Computed values

Task: estimate the mBEEF result for La3ScPt4 in P4/mmm (remark: doubtful).
Answer: density of states within about 0.2 eV of the Fermi level 0.619 states/eV per atom